{"formula": "nickel antimonide (Ni3Sb)", "sg": "#166", "xc": "GGA-PBE", "density of states within about 0.2 eV of the Fermi energy [states/eV per atom]": 1.440, "mean Fermi velocity ⟨vF⟩ [10⁵ m/s]": 1.872, "spin polarisation near the Fermi level [%]": -56.61, "maximum atom-resolved spin moment [μB]": 0.570}
{"formula": "BeCo2Si", "sg": "Fm-3m", "case": "on the lattice of MnCo2Si", "xc": "GGA-PBEsol", "density of states within about 0.2 eV of the Fermi energy [states/eV per atom]": 0.513, "mean Fermi velocity ⟨vF⟩ [10⁵ m/s]": 2.803, "maximum atom-resolved spin moment [μB]": 0.000, "Drude plasma energy ħω_p averaged over directions [eV]": 4.144, "orientation-averaged ρλ product [10⁻¹⁶ Ω m²]": 14.78}
{"formula": "PdAu2Ag2Sb", "sg": "P-4m2", "case": "+4.5% shear strain between [110] and [001]", "xc": "GGA-PBEsol", "density of states within about 0.2 eV of the Fermi energy [states/eV per atom]": 0.415}
{"formula": "lanthanum manganese aluminum oxide (La2MnAlO6)", "sg": "#123", "case": "at 4 GPa", "xc": "r²SCAN", "density of states within about 0.2 eV of the Fermi energy [states/eV per atom]": 0.075, "maximum atom-resolved spin moment [μB]": 3.268}